Si substituting for Ga (site 2 of 3) in In3Ga3N4As2 in P3m1 (1 in 9) was studied in r2SCAN meta-GGA, where its doped-site bond distance d_avg, averaged over the 3 nearest neighbours equals 1.769 Å and its volumetric strain based on volume per atom equals -0.175 %.

Sn incorporated on the In sublattice (SnIn) (site 1 of 5) in AlIn5As2Sb4 in Pm (1 out of 10) was studied in r2SCAN meta-GGA (remark: doubtful), where its substitution energy equals 0.95 eV.

Ta incorporated on the Ti sublattice (TaTi) in Al4ZnNi2Ti in I4/mmm (1 out of 4) was studied in r2SCAN+SOC (remark: doubtful: it includes the strain energy of another functional's geometry), where its substitution energy equals 0.31 eV.

Within HSE06 hybrid DFT, Pd4NbTa in Cmmm is found to have an average volume per atom of 15.7 Å³/atom.

A slab cut parallel to the (10-11) plane of Pt2B (~10 Å thick) was studied in DFT (PBEsol), where its vacuum work function equals 5.19 eV.

Within HSE06 hybrid DFT, a neutral vacancy on the P sublattice (VP) in Ni4HfP2 in P42/mnm (28-atom supercell, elemental reference states) (remark: doubtful: it includes the strain energy of another functional's geometry) is found to have a formation enthalpy of 3.67 eV.

Within HSE06+D3(BJ), Te2AsPS in C2/m (remark: doubtful: the cell and its end members may not have kept one structure) is found to have a Te2As2S–Te2P2S mixing energy (R-3m endmembers as reference) of 10.35 meV/atom.

IrTi3 in Immm was studied in r2SCAN-L, where its calculated bandgap energy equals 0.00 eV. When IrTi3 (A15, Pm-3n) is measured, the band gap is 0 eV (a metal, no gap).

Ga2InPtLa (100) in P4/nmm (8.8 Å thick layer) was studied in r2SCAN+D3(BJ), where its DOS within ~0.2 eV of EF equals 0.570 states/eV per atom.

Within DFT (PBEsol), Al2CuAg3 (110) in P4mm (4.3 Å thick layer) is found to have a vacuum work function of 4.40 eV.

Within GW (G0W0@r2SCAN), GaIn2As2Sb (100) in I-4m2 (4.3 Å thick layer) is found to have a calculated bandgap energy of 2.01 eV.

InAuYb (10-10) in P-62m (13.5 Å thick layer) was studied in r2SCAN meta-GGA, where its ⟨dNN⟩ equals 2.908 Å, its separation of the film's two opposite outermost atomic planes equals 11.98 Å and its minimum nearest-neighbour distance equals 2.835 Å.

Within PBEsol+DMFT, RhKF6 in R-3 is found to have a largest paramagnetic-state d-shell local moment at long times of 1.672 μB and a max. instantaneous d moment of 2.035 μB.

La substituting for Y in Y2PtCu4Ga3 in P-4m2 (1 in 8) was studied in vdW-DF2 (remark: doubtful: it includes the strain energy of another functional's geometry), where its substitution energy equals -0.08 eV.

Within HSEsol, Ni substituting for Al in Sr3Al2As4 in C2/c (1 in 8) is found to have a calculated E_gap (HOMO-LUMO) of 0.394 eV, a net magnetic moment of the simulation cell (spin only) of 1 μB and a highest spin magnetic moment among all atomic sites of 1.168 μB.

SnGe (001) in P21 (15.1-Å-thick slab passivated with hydrogen) was studied in SOGGA, where its ionization energy equals 4.72 eV.

Within DFT (PBEsol), TiZrLu2O7 in Imma (remark: doubtful: the cell and its end members may not have kept one structure) is found to have a Lu2Ti2O7–Lu2Zr2O7 mixing energy (Fd-3m endmembers as reference) of 1.907 meV/atom.

The (110) surface of NbMnCoGa in F-43m (8.3 Å film) was studied in DFT (PBEsol), where its surface energy σ equals 2.32 J m⁻².

Within HSE06 hybrid DFT, the (010) surface of Y3C in Immm (9.9 Å film) is found to have a calculated bandgap energy of 0.00 eV.

In6Rh5 (001) in Immm (6.8 Å thick layer) was studied in HSEsol (remark: doubtful: it includes the strain energy of another functional's geometry), where its surface energy σ equals 1.37 J m⁻².

AlNiPdHf (10-10) in P63mc (10.8 Å thick layer) was studied in PET-OMat-S (machine-learned potential), where its surface energy σ equals 2.12 J m⁻².

Ca incorporated on the Ag sublattice (CaAg) in silver tetracyanoborate in P-43m (1 out of 4) was studied in BEEF-vdW, where its calculated largest energy gap near the Fermi level equals 4.071 eV and its calculated E_gap (HOMO-LUMO) equals 0.000 eV.

Within DFT-LDA, Co3Rh (110) in P4/mmm (7.2 Å thick layer) (remark: doubtful: it includes the strain energy of another functional's geometry) is found to have a surface energy σ of 3.16 J m⁻².

In substituting for Ti in Ba2ZrTiO6 in Fm-3m (1 in 4) was studied in r2SCAN+rVV10, where its highest spin magnetic moment among all atomic sites equals 0.073 μB.

Within DFT (PBEsol), Ta incorporated on the In sublattice (TaIn) in L12 InPt3 (1 out of 8) is found to have a DOS within ~0.4 eV of EF of 0.603 states/eV per atom.

Within HISS, Cr5V4 (110) in I4/mmm (12.2 Å thick layer) is found to have a vacuum work function of 4.94 eV.

Within DFT (PBEsol), Zn incorporated on the Cu sublattice (ZnCu) in HfCuP2 in P4/nmm (1 out of 8) is found to have a substitution energy of 0.83 eV.

Within r2SCAN meta-GGA, Sn incorporated on the Pd sublattice (Sn_Pd) (site 2 of 2) in TiAl3-type Pd3V (1 out of 24) is found to have a length of lattice vector a of 3.860 Å, a lattice parameter c of 7.891 Å, a doped-site bond distance d_avg, averaged over the 12 nearest neighbours of 2.795 Å and a volumetric strain based on volume per atom of 1.692 %.

Within DFT-LDA, ZnLaAsN (11-20) in P63mc (6.0 Å thick layer) (remark: doubtful: it includes the strain energy of another functional's geometry) is found to have a surface energy σ of 0.94 J m⁻².

Zn2TeS in P-4m2 was studied in r2SCAN+rVV10, where its average volume per atom equals 23.6 Å³/atom.

FeMnGe (010) in Pmmn (3.8 Å thick layer) was studied in HSE06 hybrid DFT, where its magnetic moment per atom equals 2.34 μ_B/atom.

BiSnCuAu (11-20) in P3m1 (4.4 Å thick layer) was studied in DFT (PBEsol), where its calculated bandgap energy equals 0.00 eV.